{"formula": "YTlSSe(11-20) slab", "sg": "P6_3mc", "case": "6.0 Å thick", "xc": "TM", "conduction band minimum below the vacuum level [eV]": 2.57}
{"formula": "HgZnSe2(010) slab", "sg": "Cm", "case": "4.1 Å thick", "xc": "r2SCAN", "conduction band minimum below the vacuum level [eV]": 3.85}
{"formula": "Mg2Cd3Te5(11-20) slab", "sg": "R3m", "case": "6.9 Å thick", "xc": "HSE06", "conduction band minimum below the vacuum level [eV]": 3.36}
{"formula": "Ba2AuO2I(11-20) slab", "sg": "R-3m", "case": "4.3 Å thick", "xc": "PBEsol", "conduction band minimum below the vacuum level [eV]": 1.28}
{"formula": "GaAlSe3", "case": "two-dimensional crystal", "xc": "GAM", "conduction band minimum below the vacuum level [eV]": 4.19}
{"formula": "AlSCl", "sg": "P3m1", "case": "sheet, 3 layers", "xc": "LDA", "remark": "doubtful", "conduction band minimum below the vacuum level [eV]": 7.22}
{"formula": "HgZn2S3(11-20) slab", "sg": "P3m1", "case": "3.9 Å thick", "xc": "PBEsol", "conduction band minimum below the vacuum level [eV]": 3.86}
{"formula": "InSbSeTe2", "case": "neutral selenium vacancy in a sheet, 35-atom supercell", "xc": "r2SCAN", "remark": "doubtful", "conduction band minimum below the vacuum level [eV]": 4.65}
{"formula": "YVO3(100) slab", "sg": "Pnma", "case": "11.2 Å thick", "xc": "HSE06", "conduction band minimum below the vacuum level [eV]": 2.43}
{"formula": "Ac2Cu2O5(110) slab", "sg": "C2/m", "case": "7.8 Å thick", "xc": "PBEsol", "conduction band minimum below the vacuum level [eV]": 2.84}
{"formula": "ThCuPO(100) slab", "sg": "P4/nmm", "case": "3.9 Å thick", "xc": "r2SCAN+D4", "conduction band minimum below the vacuum level [eV]": 3.82}
{"formula": "GeRhTe3", "sg": "R-3", "case": "two-dimensional crystal, 3 ML", "xc": "r2SCAN", "conduction band minimum below the vacuum level [eV]": 4.44}
{"formula": "MgCd2Se3", "sg": "P-3m1", "case": "(11-20) surface, 7.9 Å film", "xc": "PBEsol", "conduction band minimum below the vacuum level [eV]": 4.72}
{"formula": "Li2Ba2SbBi(11-20) slab", "sg": "P-6m2", "case": "12.3 Å thick", "xc": "LDA", "conduction band minimum below the vacuum level [eV]": 3.05}
{"formula": "BeZnS2(11-20) slab", "sg": "Cm", "case": "7.2 Å thick", "xc": "HSEsol", "conduction band minimum below the vacuum level [eV]": 2.84}
{"formula": "Sn2Mo2S5Se3", "sg": "Cm", "case": "two-dimensional crystal, 2 ML", "xc": "r2SCAN+D3(BJ)", "remark": "doubtful", "conduction band minimum below the vacuum level [eV]": 5.13}
{"formula": "monazite-type PbSeO4(001) slab", "case": "3.5 Å thick", "xc": "HISS+SOC", "conduction band minimum below the vacuum level [eV]": 3.23}
{"formula": "Mg2SSe(100) slab", "sg": "Pmmn", "case": "9.4 Å thick", "xc": "PBEsol", "conduction band minimum below the vacuum level [eV]": 3.82}
{"formula": "La2STe2(100) slab", "sg": "Cmc2_1", "case": "9.0 Å thick", "xc": "N12-SX", "conduction band minimum below the vacuum level [eV]": 2.81}
{"formula": "Ag2SnSe3", "sg": "Cmc21", "case": "(010) surface, 7.3 Å film", "xc": "HSEsol", "conduction band minimum below the vacuum level [eV]": 4.42}
{"formula": "Na2AgPO4(100) slab", "sg": "I-42m", "case": "9.6 Å thick", "xc": "r2SCAN", "conduction band minimum below the vacuum level [eV]": 3.44}
{"formula": "BeTl2SiTe4", "case": "slab cut parallel to the (100) plane, film thickness ~8 Å, plane indexed on the ordered lattice, S replacing the outermost Te atoms", "xc": "BEEF-vdW", "conduction band minimum below the vacuum level [eV]": 5.14}
{"formula": "AgZnInSe3(010) slab", "sg": "Cm", "case": "8.3 Å thick", "xc": "BEEF-vdW", "conduction band minimum below the vacuum level [eV]": 4.57}
{"formula": "Y2CS(11-20) slab", "sg": "P6_3/mmc", "case": "7.3 Å thick", "xc": "PBEsol", "conduction band minimum below the vacuum level [eV]": 2.37}
{"formula": "Al4PAsSb2(11-20) slab", "sg": "P3m1", "case": "8.3 Å thick", "xc": "optB88-vdW", "conduction band minimum below the vacuum level [eV]": 3.83}
{"formula": "MgSn4ZnO6", "sg": "Cm", "case": "sheet, 2 layers", "xc": "LDA", "remark": "doubtful", "conduction band minimum below the vacuum level [eV]": 3.65}
{"formula": "Li2CaI4", "sg": "C2/m", "case": "(110) surface, 13.0 Å film", "xc": "HSE06", "conduction band minimum below the vacuum level [eV]": 2.22}
{"formula": "Cs2Li3Br5(010) slab", "sg": "C2/m", "case": "6.5 Å thick", "xc": "HISS+SOC", "conduction band minimum below the vacuum level [eV]": 1.38}
{"formula": "HfVO4(100) slab", "sg": "C2/m", "case": "6.0 Å thick", "xc": "r2SCAN", "conduction band minimum below the vacuum level [eV]": 4.44}
{"formula": "CdO", "case": "slab cut parallel to the (101) plane, ≈10 Å thick, Cd → Hg substitution at the outermost Cd sites", "xc": "PBEsol", "conduction band minimum below the vacuum level [eV]": 5.00}
{"formula": "CdBr2", "sg": "R-3m", "case": "two-dimensional crystal, 1-layer", "xc": "r2SCAN+D3(BJ)", "conduction band minimum below the vacuum level [eV]": 3.60}
{"formula": "GdVO4", "case": "slab cut parallel to the (100) plane, ≈7 Å thick, O → S substitution at the outermost O sites", "xc": "r2SCAN", "conduction band minimum below the vacuum level [eV]": 4.78}